DFT results

Task: estimate the r2SCAN+rVV10 result for tetrakis(tert-butoxo)hafnium adsorbed on Al₂O₃ (amorphous, bare surface) (cell footprint 1.11 nm²) (remark: crowded by its periodic images; one patch of a glass that a learned potential made).
Answer: shortest Hf–O distance between the molecule and the surface (Hf in the molecule, O in the surface) 2.05 Å, shortest O–Al distance between the molecule and the surface (O in the molecule, Al in the surface) 1.82 Å, max. Δd/d0 of the molecule's Hf-O bonds on adsorption 14 % and net QTAIM (Bader) charge of the adsorbed species -0.15 e

Q: What does r2SCAN+rVV10 give for tetrakis(ethylmethylamido)hafnium adsorbed on ZnO(0001) (wurtzite, hydroxylated, bridging OH 5.6/nm²) (cell footprint 1.08 nm²) (remark: includes a rearrangement of the surface; the polar slab has an unscreened field)?
A: The shortest Hf–O distance between the molecule and the surface (Hf in the molecule, O in the surface) is 2.05 Å, the shortest N–Zn distance between the molecule and the surface (N in the molecule, Zn in the surface) is 2.06 Å, the max. Δd/d0 of the molecule's Hf-N bonds on adsorption is 18 % and the net QTAIM (Bader) charge of the adsorbed species is 0.10 e.